First-principles data

4H-CSi, complex formed by a silicon-on-carbon antisite defect and fluorine in an interstitial position, 4H polytype, charge 0, spin 1/2, on the hexagonal site of C, about Cs symmetry, nucleus: F with 4 Si at 1.90 to 2.07 Å, part of the defect, 1.9 Å from the atom with the most spin by DD-PBE0 on HSE06 geometries (remark: this charge is never the stable one) -> ¹⁹F isotropic hfc constant 317 MHz, axial component b of the fluorine-19 hyperfine interaction (A∥ = a_iso + 2b) 140 MHz, local spin population from Voronoi analysis 0.072 electrons
intermediate of the gas-phase ligand exchange CoCp2 + Al(CH3)3 → Co(CH3)Cp + Al(CH3)2Cp, doublet, with both the old and the new bonds by ωB97X-D3(BJ) -> entropy change from the isolated reactants at 298 K and 1 bar -191.5 J/(mol K), length of the additional Co-Al bond between the two reactants 2.66 Å, MBO of the extra Co–Al bond between the two reactants 0.20, sum of Hirshfeld charges on the atoms of the first reactant 0.12 e, net spin population (α − β) on the first reactant moiety 0.98
otherwise H-terminated Si(111), band of the Si-Si stretch of SiH bonded to two Cl and Si (mixed with the motion of the slab's own bonds; symmetric Si-Cl stretch of Cl bonded to Si; one mode per cell) at the reacting site after the step SiHCl3(g) → SiHCl2* + Cl* (at two neighbouring top atoms (bare Si and bare Si)), 1.2 nm² cell by DFT (PBEsol) (remark: the product may have lower forms; less sure, as it couples to atoms that were held) -> harm. freq. 418 cm^-1
cristobalite-like GeSe2 (space group I-42d), titanium in an interstitial position by HSE06 hybrid DFT -> Ti–Se nearest-neighbour bond length for charge +3 2.55 Å, Ti–Se nearest-neighbour bond length for charge +2 2.58 Å, Ti–Se nearest-neighbour bond length for charge 0 2.57 Å, Ti–Se nearest-neighbour bond length for charge -1 2.47 Å, Ti–Se nearest-neighbour bond length for charge -3 2.46 Å
the transition state of the gas-phase protolysis Al(CH3CH(CH3)O)(CH3O)(CH3) + CH3OH → Al(CH3CH(CH3)O)(CH3O)2 + CH4, singlet path by ωB97X-D3(BJ) -> imaginary-mode wavenumber (magnitude) 1286 cm^-1, length of the additional Al-H bond between the two reactants 1.79 Å, MBO of the extra Al–H bond between the two reactants 0.15, sum of Hirshfeld charges on the atoms of the first reactant -0.05 e
hydrogen-terminated GaN(000-1) surface, reaction AlCH3(g) → AlCH3* (adsorption of a growth species), H on three top atoms in four, 1.05 nm² cell by rev-vdW-DF2//r2SCAN+rVV10 (remark: not checked against measurements) -> energy change on adsorption ΔE -1.55 eV
loss of one H atom from adsorbed HCOOH to the Rh(111) surface, leaving HCOO* and H*, at a fluorine precoverage of 9.9 atoms per nm², 1.01 nm² cell by rev-vdW-DF2 (remark: not checked against measurements) -> reaction energy at infinite separation of the adsorbed species 0.48 eV
polar orthorhombic (Pca21) Hf0.5Zr0.5O2 with Ca on 6.25% of the cation sites and compensating vacancies on 3.12% of the O sites, (001) film at 0% biaxial strain, one quasi-random Hf15Zr15Ca2O62 cell, uniform polarization reversal with the polar and spacer layers swapping roles by r2SCAN+rVV10 -> average relative displacement of anions and cations on polarization reversal 0.492 Å, effective charge of an anion over its travel -1.98 e